According to PET-MAD-S 1.6 (machine-learned potential), the (1 0 0) surface of In₈Al [I4/mmm, No. 139] (t_film = 20.3 Å) has a surface energy γ of 0.40 J m-2.
According to HSE, the (1 1 0) surface of CaNbRh₂ [P4/mmm, No. 123] (t_film = 8.9 Å) (remark: doubtful: it includes the strain energy of another functional's geometry) has a surface energy γ of 1.39 J m-2.
At the r²SCAN level, the (0 1 0) surface of Cu₂NiO₃ [Pmmn, No. 59] (t_film = 4.7 Å) (remark: not the ground state; doubtful: it includes the strain energy of another functional's geometry) shows a surface energy γ of 1.22 J m-2.
According to GGA-PBEsol, the (11-20) surface of CoAg₂Al₂ [R3m, No. 160] (t_film = 8.4 Å) has a surface energy γ of 1.21 J m-2.
According to GGA-PBEsol, the (1 1 0) surface of Ti₂Ag₅ [I4/mmm, No. 139] (t_film = 4.1 Å) has a surface energy γ of 1.48 J m-2.
At the r²SCAN+SOC level, the (010) surface of Sc6PtCu5 [Cmmm] (6.8 Å film) (remark: doubtful: it includes the strain energy of another functional's geometry) shows a surface energy γ of 1.47 J m-2.
According to r²SCAN, the (1 0 1) surface of Sc₄ZrPd₅ [P4/mmm, No. 123] (t_film = 9.5 Å) has a surface energy γ of 1.66 J m-2.
According to HSE, the (110) surface of SrHN [I4mm] (10.6 Å film) has a surface energy γ of 0.19 J m-2.